PBEsol run on Au3GeS4 (I-42m, No. 121) finished: mean atomic volume = 21 Å³ per atom
r2SCAN run on Si2Ge3C (Imm2, No. 44), at 20 GPa finished: cell parameter a = 3.489 Å, b = 10.65 Å, lattice constant c = 5.003 Å, density = 5.110 g/cm3, average nearest-neighbour interatomic distance = 2.048 Å, minimum distance from C to its nearest neighbors = 1.922 Å
rSCAN run on KTaF6 (P42/mcm, No. 132) finished: calculated energy band gap = 7.1 eV
PET-OMAD-S (machine-learned potential) run on Au10SnGe (P-1, No. 2) finished: B0 = 132 GPa
PBEsol+DMFT run on TaMo2Si6 (C222, No. 21) finished: calculated energy band gap = 0.0 eV
PET-MAD-S 1.6 (machine-learned potential) run on SrGaPO (P3m1, No. 156) finished: elastic modulus C44 = 43.91 GPa, Poisson's ratio (Voigt–Reuss–Hill average) = 0.259, polycrystalline longitudinal elastic wave velocity vl = 5.563 km s⁻¹, isotropic aggregate VS = 3.171 km s⁻¹, elastic-constant Debye temperature TD = 390.4 K
PBEsol+DMFT run on CoCu5 (P4/mmm, No. 123), ε = +2.25% along [001], all other strain components zero finished: calculated energy band gap = 0.0 eV
RPA@r2SCAN run on CrCo2 (P63/mmc, No. 194) (remark: doubtful: it includes the strain energy of another functional's geometry) finished: formation energy from the elements = 0.2 eV per atom